Crystal, Symmetry, Method, ρλ along the worst axis [×10⁻¹⁶ Ω m²]
BaCu5Au7 intermetallic, Imm2, r2SCAN meta-GGA, 26.0